According to DFT (r2SCAN), InCaGe [P-62m, No. 189] has a formation energy of -0.51 eV atom⁻¹.
At the DFT (r2SCAN) level, Zn3MoZr4 [P4/mmm, No. 123] shows a formation energy of -0.26 eV atom⁻¹.
At the DFT (r2SCAN) level, CuRh6Cr [P4/mmm, No. 123] shows a formation energy of -0.05 eV atom⁻¹.
According to DFT (r2SCAN), ZnBaF4 [I4/mcm, No. 140] has a formation energy of -3.31 eV atom⁻¹.
At the DFT (r2SCAN) level, YBO3 [P-1, No. 2] shows a formation energy of -3.35 eV atom⁻¹.
According to DFT (r2SCAN), Cu6PdGe [P-6m2, No. 187] has a formation energy of -0.05 eV atom⁻¹.
At the r²SCAN+U level, CoPbRb2O4 [I-4, No. 82] shows a formation energy of -1.36 eV atom⁻¹.
At the DFT (r2SCAN) level, Pd2SrSiAs [I4mm, No. 107] shows a formation energy of -0.84 eV atom⁻¹.
According to r²SCAN+rVV10, InNaCs2I4 [P2/m, No. 10] has a formation energy of -1.33 eV atom⁻¹.
At the r²SCAN+rVV10 level, SnTl2GeCl6 [Cm, No. 8] shows a formation energy of -1.11 eV atom⁻¹.
According to DFT (r2SCAN), ZnCu3Ni3 [P63/m, No. 176] has a formation energy of -0.02 eV atom⁻¹.
According to DFT (r2SCAN), HgAg2AcF8 [P-1, No. 2] has a formation energy of -2.38 eV atom⁻¹.
At the DFT (r2SCAN) level, Pd4SrAs2 [Cmmm, No. 65] shows a formation energy of -0.67 eV atom⁻¹.
At the r²SCAN+U+rVV10 level, VInSbF6 [P3, No. 143] shows a formation energy of -2.42 eV atom⁻¹.
According to DFT (r2SCAN), Bi5O2S5 [C2/m, No. 12] has a formation energy of -0.54 eV atom⁻¹.
At the DFT (r2SCAN) level, GeOSe [P-4, No. 81] shows a formation energy of -0.95 eV atom⁻¹.
According to DFT (r2SCAN), MnN [Pmmn] has a formation energy of -0.41 eV atom⁻¹.
At the DFT (r2SCAN) level, TaMgLaSrO6 [F-43m, No. 216] shows a formation energy of -3.35 eV atom⁻¹.
At the DFT (r2SCAN) level, Ag6Rh3Ba14 [P3m1, No. 156] shows a formation energy of -0.20 eV atom⁻¹.
At the DFT (r2SCAN) level, Ti10CuSb5 [I422] shows a formation energy of -0.55 eV atom⁻¹.
At the r²SCAN+U+rVV10 level, CoSrI4 [I41/amd, No. 141] shows a formation energy of -1.05 eV atom⁻¹.
At the r²SCAN+rVV10 level, RbSbCl6 [C2/c] shows a formation energy of -1.36 eV atom⁻¹.
According to r²SCAN+U, TiZr3F15 [C2/c, No. 15] has a formation energy of -3.98 eV atom⁻¹.
According to r²SCAN+U, NpLiNaBr6 [P-31c, No. 163] has a formation energy of -1.70 eV atom⁻¹.
At the DFT (r2SCAN) level, Mn2Np [Fd-3m, No. 227] shows a formation energy of -0.02 eV atom⁻¹.
According to r²SCAN+rVV10, BiY6As4 [Cmcm, No. 63] has a formation energy of -1.55 eV atom⁻¹.
According to DFT (r2SCAN), HfPd2Sb [P4/mmm, No. 123] has a formation energy of -0.62 eV atom⁻¹.
At the r²SCAN+rVV10 level, CsPH2Cl8 [P-1, No. 2] shows a formation energy of -1.01 eV atom⁻¹.
According to DFT (r2SCAN), HfMg14Ca [P-6m2, No. 187] has a formation energy of 0.06 eV atom⁻¹.
According to DFT (r2SCAN), CoMn3W2 [R-3m, No. 166] has a formation energy of 0.10 eV atom⁻¹.
At the r²SCAN+rVV10 level, C16H14O2 [P21, No. 4] shows a formation energy of -0.09 eV atom⁻¹.
At the r²SCAN+rVV10 level, YLa4S7 [Cm, No. 8] shows a formation energy of -2.49 eV atom⁻¹.